Simulation summary

1. thallium formate (C2/c, No. 15): DFT (r2SCAN) electronic permittivity 3.10, lowest optical vibration at Γ -27 cm⁻¹, highest vibration at Γ, with the longitudinal shift 2870 cm⁻¹
2. NaPbP (P63mc): DFT (r2SCAN) electronic permittivity 10.30, lowest optical vibration 26 cm⁻¹, highest vibration at Γ, with the longitudinal shift 288 cm⁻¹, frequency of Na in step with its own copies 137 cm⁻¹
3. SnSrNa2S4 (I-42m, No. 121): DFT (r2SCAN) electronic permittivity 4.21, lowest optical vibration at Γ 47 cm⁻¹, highest vibration at Γ, with the longitudinal shift 375 cm⁻¹
4. BaCaSi (Pnma): DFT (r2SCAN) electronic permittivity 14.15, lowest optical vibration at Γ 51 cm⁻¹, highest vibration at Γ, with the longitudinal shift 253 cm⁻¹
5. ordered Na0.25Li0.75I (P3m1, No. 156): DFT (r2SCAN) electronic permittivity 3.07
6. GeIBr (Pnma, No. 62): DFT (r2SCAN) electronic permittivity 5.95, lowest optical vibration at Γ -37 cm⁻¹, highest vibration at Γ, with the longitudinal shift 188 cm⁻¹
7. CuAlS2O8 (C2/m, No. 12): DFT (r2SCAN) electronic permittivity 2.59, lowest optical vibration 30 cm⁻¹, highest vibration at Γ, with the longitudinal shift 1281 cm⁻¹, polar coupling factor 1/ε∞ − 1/ε0 0.206
8. lead fluoroberyllate (Pnma, No. 62): DFT (r2SCAN) electronic permittivity 2.73, lowest optical vibration at Γ -50 cm⁻¹, highest vibration at Γ, with the longitudinal shift 931 cm⁻¹
9. BiTlCl4 (P2/c, No. 13): DFT (r2SCAN) electronic permittivity 3.91
10. GaLaSe2 (R-3m, No. 166): DFT (r2SCAN) electronic permittivity 7.97, lowest optical vibration at Γ 43 cm⁻¹, highest vibration at Γ, with the longitudinal shift 190 cm⁻¹, mean frequency of the polar vibrations 59 cm⁻¹
11. tantala (I-4, No. 82): DFT (r2SCAN) electronic permittivity 4.62, lowest optical vibration 36 cm⁻¹, highest vibration at Γ, with the longitudinal shift 1021 cm⁻¹, largest principal refractive index 2.17, largest principal Born charge of Ta 9.89 e; vs lab value: Ta2O5 (phase not stated): electronic permittivity 4.8
12. BiB3S6 (P-6c2, No. 188): DFT (r2SCAN) electronic permittivity 5.72
13. LaSb5O12 (R-3m): DFT (r2SCAN) electronic permittivity 4.09, lowest optical vibration at Γ 95 cm⁻¹, highest vibration at Γ, with the longitudinal shift 812 cm⁻¹
14. K2Ca(CO3)2 (R-3m): DFT (r2SCAN) electronic permittivity 2.47, lowest optical vibration 69 cm⁻¹, highest vibration at Γ, with the longitudinal shift 1558 cm⁻¹, polar coupling factor 1/ε∞ − 1/ε0 0.252
15. BiSbS2I2 (Pmc21, No. 26): DFT (r2SCAN) electronic permittivity 8.87
16. sodium bismuth tungstate (I-4, No. 82): DFT (r2SCAN) electronic permittivity 4.46, lowest optical vibration at Γ 63 cm⁻¹, highest vibration at Γ, with the longitudinal shift 917 cm⁻¹, mean frequency of the polar vibrations 77 cm⁻¹
17. HoN3O9 (P21/c, No. 14): DFT (r2SCAN) electronic permittivity 2.59
18. elpasolite Cs2NaLuBr6 (Fm-3m): DFT (r2SCAN) electronic permittivity 2.94, lowest optical vibration at Γ 5 cm⁻¹, highest vibration at Γ, with the longitudinal shift 202 cm⁻¹
19. Li3LuF6 (R3): DFT (r2SCAN) electronic permittivity 2.15
20. NaKSO4 (P3m1, No. 156): DFT (r2SCAN) electronic permittivity 2.26, lowest optical vibration -110 cm⁻¹, highest vibration at Γ, with the longitudinal shift 1251 cm⁻¹
21. CsSb2ClF6 (Imm2, No. 44): DFT (r2SCAN) electronic permittivity 2.95
22. HfRbF5 (Cmce, No. 64): DFT (r2SCAN) electronic permittivity 2.29, lowest optical vibration at Γ 35 cm⁻¹, highest vibration at Γ, with the longitudinal shift 625 cm⁻¹
23. KIO2F2 (Pca21): DFT (r2SCAN) electronic permittivity 2.73
24. tungsten(VI) dichloride dioxide (Fmm2, No. 42): DFT (r2SCAN) electronic permittivity 3.98